First-principles data

compound & system & theory & isotropic ¹⁷O hyperfine coupling a [MHz] & axial ¹⁷O hyperfine coupling b (A∥ = a + 2b) [MHz] & quadrupole coupling eQVzz/h of ¹⁷O [MHz] & net spin on the atom (in its Voronoi cell) [electrons] \\
\hline
monoclinic HfO$_2$ & V$_{Hf}$–W$_{Hf}$, charge -3, spin 1/2, about C1 symmetry, nucleus: O with 3 Hf at 2.08 to 2.27 Å and 1 W at 2.31 Å, 2.31 Å from the atom with the most spin & PBEsol on HSE06 geometries & -2.90 & -3.15 & -1.19 & 0.030 \\